First-principles data

Ag2Hf [P4/nmm] by r²SCAN → lowest q = 0 optical phonon frequency ν_opt (minus sign if imaginary) 64.86 cm^-1